CCHCO adsorbed on the Ir (211) facet was studied in RPBE//rev-vdW-DF2 (remark: the same calculation in rev-vdW-DF2 missed its lab check), where its formation energy taking CH₄(g), H₂O(g) and H₂(g) as reference states equals 4.26 eV.
Within transition-state theory with Eckart tunneling on PW6B95-D3(BJ)//ωB97X-D3(BJ), the ligand-exchange pathway from SiH₂I₂ + Al(CH₃)₃ to SiH₂ICH₃ + Al(CH₃)₂I in the gas phase (remark: not checked against measurements) is found to have a log10(k∞/cm³ molecule⁻¹ s⁻¹) at 100 °C of -23.9, a log10(k∞/cm³ molecule⁻¹ s⁻¹) at 200 °C of -22.1, a log10(k∞/cm³ molecule⁻¹ s⁻¹) at 300 °C of -20.8 and a log10(k∞/cm³ molecule⁻¹ s⁻¹) at 400 °C of -19.9.
Pt on Hf's site in HfZrO4 (Pc) (net spin 0 μB at charge -2 and 1 μB at charge -3, in a metastable form at charge -2) was studied in HSE06 (remark: it has rearranged away from the named sites; one charge is never the lowest (negative U); the host also self-traps holes; such values missed their lab check), where its emission linewidth at 0 K for hole capture by the -3 charge state equals 0.53 eV.
The O recoil in HfO₂ (monoclinic baddeleyite structure, axes a < b < c, β = 99°, bonded to 3 Hf, 192-atom cell at 0 K, kicked about 3° off the line of one of its bonds, towards that neighbour, 3° from pointing at a bonded neighbour, 68° from the c axis, on a line that passes 0.1 Å from the Hf atom 2.0 Å ahead) was studied in r2SCAN molecular dynamics (remark: not checked against measurements), where its total formation energy of the relaxed defects left by a recoil of 35.7 eV equals 4.88 eV.
the gas-phase reaction GeH2F2 → GeHF2 + H was studied in a collision-limit estimate on ωB97M-V//PBE0-D3(BJ) (remark: not checked against measurements), where its upper-limit estimate of log10(k∞ / s⁻¹) at T = 200 °C equals -20.9, its upper-limit estimate of log10(k∞ / s⁻¹) at T = 300 °C equals -14.3 and its upper-limit estimate of log10(k∞ / s⁻¹) at T = 400 °C equals -9.6.
Interstitial Mg (Mgᵢ) in GaInZnO₄ (R3m, #160) (ordered structure, +2 charge state, defect concentration 1×10²⁰ cm⁻³, electron-phonon scattering neglected) was studied in r2SCAN + T-matrix and Boltzmann transport (remark: this method missed its lab check on dopants that give free carriers; the defect's scattering is probably a little low; the real, disordered material conducts heat much less well), where its average inverse relaxation time for phonon-defect scattering at 0.5 THz (force-constant change ΔK only) equals 0.024 ns⁻¹, its average inverse relaxation time for phonon-defect scattering at 1 THz (force-constant change ΔK only) equals 0.33 ns⁻¹, its average inverse relaxation time for phonon-defect scattering at 1.5 THz (force-constant change ΔK only) equals 2.0 ns⁻¹, its average inverse relaxation time for phonon-defect scattering at 2 THz (force-constant change ΔK only) equals 8.9 ns⁻¹, its average inverse relaxation time for phonon-defect scattering at 3 THz (force-constant change ΔK only) equals 110 ns⁻¹ and its average inverse relaxation time for phonon-defect scattering at 4 THz (force-constant change ΔK only) equals 140 ns⁻¹.
Within r2SCAN+rVV10, a ferroelectric o-phase (Pca21) Hf₀.₅Zr₀.₅O₂ (001) layer between two grounded Mo (110) contacts (8 cation planes thick, ordered alloy, bcc Mo strained to fit the film, abrupt single-domain model, polarization counted from cubic fluorite, with 1/2 H added for each outermost cation at its top interface, polarized toward the top interface, at the interface that the polarization points toward) (remark: not checked against measurements) is found to have a number of contacts from film H to electrode Mo, normalized by interface area of 6.3 per nm², a d_min(H_film–Mo_electrode) of 1.78 Å, an avg. contact length, film H to electrode Mo of 1.90 Å, a number of contacts from film O to electrode Mo, normalized by interface area of 8.8 per nm², a d_min(O_film–Mo_electrode) of 2.06 Å and an avg. contact length, film O to electrode Mo of 2.14 Å.
Within scalar-relativistic MP2, a free pair of neutral gallium and selenium atoms (most stable electronic state found, E = 0 for the dissociated atoms) (remark: not checked against measurements) is found to have a two-body interaction energy at 0.25 Å separation of 10696.0 eV, a two-body interaction energy at 0.6 Å separation of 937.0 eV, a two-body interaction energy at 0.7 Å separation of 542.8 eV, a two-body interaction energy at 0.8 Å separation of 303.5 eV, a two-body interaction energy at 0.9 Å separation of 176.8 eV and a two-body interaction energy at 1 Å separation of 107.2 eV.
Within transition-state theory on RPBE with PBEsol's prefactor, a single copper adatom at the B-type step edge, with its triangular microfacet, on ruthenium (0001) (remark: the same calculation in r2SCAN+rVV10 missed its lab check on barriers) is found to have a terrace hopping rate per path at 25 °C of 3.3e+10 s⁻¹ and a terrace hopping rate per path at 100 °C of 7.6e+10 s⁻¹.
Within rev-vdW-DF2 with HSE06 band edges, a substitutional F impurity at the S site (F(S)) in 3R-MoS₂ (3a site, 3-fold coordinated by Mo, average neighbour distance 2.40 Å, with elemental reservoirs) (remark: not checked against measurements) is found to have a defect formation energy with EF halfway between the VBM and CBM of -0.31 eV and a stable charge state q at midgap EF of 0.00 e.
In single atom + V_S(top) + V_S(bottom), same column, in free-standing 1H-TaS₂ monolayer was studied in RPBE on rev-vdW-DF2 geometries (remark: the same calculation in r2SCAN+rVV10 missed its lab check), where its Eb at the lowest-energy site, relative to the free atom (positive = bound) equals 2.31 eV, its transition-state energy relative to the isolated atom, for passage through the sheet equals 0.47 eV, its energy at the most stable site relative to an adatom on the pristine sheet equals 0.27 eV and its transition-state energy for passing through the sheet, relative to an adatom on the pristine sheet equals 3.05 eV.
A random distribution of Cl on the Rh sublattice of AlRh (Pm-3m, #221) (concentration 12% on the rhodium sublattice, 6.1 per 100 sites overall, frozen ions, orientationally averaged) was studied in r2SCAN + Kubo-Greenwood on PBEsol geometries (remark: not checked against measurements; many defects may have changed form on relaxing), where its ρ0 equals 187 μΩ cm and its ratio of residual resistivity ρ0 to defect content equals 30 μΩ cm per % of sites.